Computed values

## wurtzite AlN (space group P63mc), Hf on Al's site next to Zn on Al's site, charge 0
DFT (r2SCAN) results
QTAIM charge of a single N atom 1.3 Å away from the defect centre: -2.03 e
QTAIM charge of a single N atom 2.2 Å away from the defect centre: -2.21 e
N Bader charge (mean of 2 atoms, 2.5 Å from defect centre): -2.25 e
N Bader charge (mean of 2 atoms, 3.2 Å from defect centre): -2.21 e
QTAIM charge of a single N atom 3.4 Å away from the defect centre: -2.25 e
Al Bader charge (mean of 2 atoms, 3.9 Å from defect centre): 2.42 e